First-principles data

MgAl2O4 spinel [Fd-3m] (-1% biaxial strain in the (110) plane) was studied in r²SCAN, where its lowest optical phonon frequency at Γ (imaginary shown as negative) equals 269.2 cm⁻¹, its κ_l,avg (300 K) equals 41.30 W/m-K and its mean phonon thermal conductivity κ_ph at 300 K, excluding phonon-isotope scattering equals 41.85 W/m-K. In experiments on unstrained MgAl2O4 (spinel, Fd-3m), the thermal conductivity is 0.15 W/(cm K) (single crystal, 298 K).
trigonal LiOsF6 [P312] was studied in MACE-MPA-0 (machine-learned potential), where its lowest optical phonon frequency at Γ (imaginary shown as negative) equals 103.5 cm⁻¹.
tetragonal HfNb2Mo3 [P4/mmm] was studied in PBEsol, where its lowest optical phonon frequency at Γ (imaginary shown as negative) equals 59.19 cm⁻¹, its 300 K lattice-scattering resistivity in the basal plane equals 9.895 micro-ohm cm, its 300 K lattice-scattering resistivity along c equals 14.53 micro-ohm cm, its electron-phonon coupling strength λ equals 0.538 and its electronic mean free path ℓ at 300 K equals 6.584 nm.
Within Tersoff (force field), cubic BeO [Pm-3n] (at 10 GPa) is found to have a lowest optical phonon frequency at Γ (imaginary shown as negative) of -152.7 cm⁻¹.
Within PET-OMAD-S (machine-learned potential), tetragonal BePbSb2 [I-42d] is found to have a lowest optical phonon frequency at Γ (imaginary shown as negative) of 43.84 cm⁻¹.
Within PET-OMAD-S (machine-learned potential), orthorhombic Mg4SnSe5 [Immm] is found to have a lowest optical phonon frequency at Γ (imaginary shown as negative) of 62.24 cm⁻¹.
Hf2SnS2Se4 [P3m1] (-3% biaxial strain in the (0001) plane) was studied in r2SCAN+D3(BJ), where its lowest optical phonon frequency at Γ (imaginary shown as negative) equals 17.78 cm⁻¹.
Within HSE06, Ti3ReNi2 [P4/mmm] (+1.5% uniaxial strain along [100]) is found to have a lowest optical phonon frequency at Γ (imaginary shown as negative) of 98.68 cm⁻¹.
chalcopyrite CuGaSe2 was studied in PBEsol, where its lowest optical phonon frequency at Γ (imaginary shown as negative) equals 63.30 cm⁻¹, its κ_l,avg (300 K) equals 9.737 W/m-K, its κ_ph(300 K) perpendicular to the c axis equals 9.516 W/m-K, its c-axis component of the lattice thermal conductivity tensor at 300 K equals 10.18 W/m-K and its mean phonon thermal conductivity κ_ph at 300 K, excluding phonon-isotope scattering equals 9.851 W/m-K.
Within r²SCAN, tetragonal Cu2TlAlTe4 [I-42m] is found to have a lowest optical phonon frequency at Γ (imaginary shown as negative) of 44.20 cm⁻¹, a κ_l,avg (300 K) of 5.406 W/m-K, a κ_ph(300 K) perpendicular to the c axis of 5.771 W/m-K, a c-axis component of the lattice thermal conductivity tensor at 300 K of 4.675 W/m-K and a mean phonon thermal conductivity κ_ph at 300 K, excluding phonon-isotope scattering of 5.467 W/m-K.
Within HSE06, orthorhombic NaBiHf2O6 [Imm2] (+2% uniaxial strain along [001], other dimensions held) is found to have a lowest optical phonon frequency at Γ (imaginary shown as negative) of 36.34 cm⁻¹.
Within r2SCAN+rVV10, rhombohedral GeSb2S2Te2 [R3m] (+1.2% shear strain between [11-20] and [0001]) is found to have a lowest optical phonon frequency at Γ (imaginary shown as negative) of 25.08 cm⁻¹.
tetragonal LiZn2GaS4 [I-42m] was studied in optB88-vdW, where its lowest optical phonon frequency at Γ (imaginary shown as negative) equals 96.22 cm⁻¹.
Within HSE06, monoclinic K6Zn3O [C2/m] is found to have a lowest optical phonon frequency at Γ (imaginary shown as negative) of 21.82 cm⁻¹.
tetragonal Lu2ScInO [P4/mmm] was studied in r²SCAN, where its lowest optical phonon frequency at Γ (imaginary shown as negative) equals 114.4 cm⁻¹.
Within PBEsol, Pd7Pb [I4/mmm] is found to have a lowest optical phonon frequency at Γ (imaginary shown as negative) of 84.00 cm⁻¹.